## Co2AgCu (space group I-4m2)
HSEsol results
remark: doubtful: it includes the strain energy of another functional's geometry
ΔE relative to the P4mm configuration: -9.234 meV/atom

## SmSF (space group P4/nmm, tetragonal), at 4 GPa
GGA-PBEsol results
ΔV/V$_0$: -3.808 %

## Ba2GeSe2S2 (space group P21/m), on the lattice of Ba2SiSe2S2
GGA-PBEsol results
effective mass of electrons: 0.50 mₑ

## TaWS$_4$ (space group P$\bar{6}$m2, hexagonal)
rev-vdW-DF2 results
lowest zone-centre optic mode frequency (negative when imaginary): 17.39 cm-1

## Ag$_2$FeSnS$_4$ (space group Fmm2, orthorhombic), biaxially strained by +2% in the (001) plane
HSEsol results
max. atomic spin moment m$_s$: 3.433 μ_B

## Sc$_4$ZrFe$_5$ (space group P4/mmm, tetragonal), at 2 GPa
GGA-PBEsol results
computed band-gap energy: 0.00 eV

## Rh3Pt4 (space group Immm), -2.4% uniaxial strain along [001]
r²SCAN results
mean atomic volume: 14.5 Å³ per atom

## BiAs$_2$InSe$_2$Te$_4$ (space group Pm, monoclinic), biaxially strained by -3% in the (001) plane
sX-LDA results
remark: doubtful: the gap is so narrow that the bands may be crossed or inverted
computed direct band gap: 0.138 eV

## Ta$_4$AuC$_2$As (space group P$\bar{6}$m2, hexagonal)
r2SCAN+rVV10 results
remark: doubtful: it includes the strain energy of another functional's geometry
formation enthalpy: -0.59 eV/atom

## SrPb$_2$As$_2$ (space group P$\bar{3}$m1, trigonal), lattice parameters set to SrCa$_2$As$_2$ values
r²SCAN results
D(E) averaged from about 0.2 eV below to about 0.2 eV above E$_F$: 0.221 states/eV per atom
elastic stiffness constant C$_{11}$: 36.36 GPa
elastic stiffness constant C$_{12}$: 27.41 GPa
elastic stiffness constant C$_{13}$: 59.53 GPa
elastic stiffness constant C$_{33}$: 24.55 GPa
elastic stiffness constant C$_{44}$: 4.71 GPa

## C$_{10}$H$_8$N$_2$S (space group P$\bar{1}$, triclinic), at 1.5 GPa
rVV10 results
lowest zone-centre optic mode frequency (negative when imaginary): 68.37 cm-1

## SnGe$_6$Se$_3$Te$_4$ (space group R3m, rhombohedral), biaxially strained by +0.75% in the (0001) plane
r2SCAN+rVV10 results
mean atomic volume: 26.0 Å³ per atom